Calculated properties

With SOGGA, we obtain for substitutional Ni on the Pt site in tetragonal Pd1 Pt2 Y1 (space group P4/mmm) (1 of 16 replaced) a density of states within about 0.4 eV of the Fermi level of 0.746 states/eV per atom.
Calculations on substitutional Ga on the Zn site (14-fold site) in tetragonal Fe1 Y4 Zn3 (space group P4/mmm) (1 of 12 replaced) with PBEsol yield a density of states within about 0.4 eV of the Fermi level of 1.021 states/eV per atom, a spin polarisation near the Fermi level of -27.87 % and a largest spin moment on one atom of 1.653 μB.
With r²SCAN, we obtain for a neutral Ni vacancy defect (next to 2 Au and 6 Sn) in trigonal Au2 Cu1 Ni3 Sn6 (space group P-3m1) (36 atoms per supercell) a density of states within about 0.4 eV of the Fermi level of 0.413 states/eV per atom.
Calculations on a neutral N interstitial in trigonal C1 Cr1 N3 W3 (space group P3m1) (vs. pure elements, 32 atoms/cell) with PET-OMat-S (machine-learned potential) yield a formation energy of 2.87 eV.
With SevenNet-l3i5 (machine-learned potential), we obtain for Pd2InGa2 (space group Cm) a volume of 18.2 Å³ per atom.
Calculations on a (11-20)-oriented film of Cl2 H1 Rb3 (roughly 9 Å in thickness, a {110} face of the cubic parent, outermost rubidium substituted with potassium) with HSEsol yield a computed smallest direct gap of 3.683 eV.
Calculations on tetragonal Ag1 F4 La1(101) (space group P4/mmm) (9.9 Å thick) with HSE06 yield a surface energy of 0.33 J/m².
With PBEsol, we obtain for the (101) surface of Ti2TaSi2 (space group P4/mbm) (9.0 Å film) a density of states within about 0.2 eV of the Fermi level of 0.706 states/eV per atom.